Calculated properties

- Hf3CN2 (space group C2/m), neutral Hf vacancy (site 1 of 2), 30-atom cell, from the pure elements: SevenNet-l3i5 (machine-learned potential) E_f 3.66 eV
- MoTe4W (space group Pm): PBE+D3(BJ) lattice parameter a 6.296 Å, unit-cell parameter b 3.484 Å, unit cell dimension c 13.41 Å, density 8.938 g/cm^3, mean distance to the closest neighbouring atom 2.738 Å, interaxial angle β in the conventional cell 93.78 °
- In6As5Sb (space group Pm), neutral In vacancy (site 5 of 6), 24-atom cell, from the pure elements: GGA-PBE (remark: doubtful) E_f 3.10 eV
- TaNbS8 (space group P422): r²SCAN V/N 18.9 Å^3/atom
- TiCrP (space group P-62m), (10-10) surface, 22.2 Å film: LDA (remark: doubtful: it includes the strain energy of another functional's geometry) surface energy per unit area 3.12 J/m^2
- BiSSbTe2 (space group R3m), isolated sheet, 1 monolayer: r2SCAN+rVV10 (remark: doubtful) valence band maximum below the vacuum level 6.23 eV
- S4Se5 (space group P1): PBEsol+D3 (remark: doubtful: it includes the strain energy of another functional's geometry) alloy formation energy referenced to the P3121 phases of selenium and sulfur 62.03 meV/atom
- CdHg2Zn3Te6 (space group P3m1), neutral Hg vacancy (site 1 of 2), 36-atom cell: LDA average outward relaxation of the first-neighbor shell around the defect -0.388 Å, maximum atomic displacement in the host lattice 0.412 Å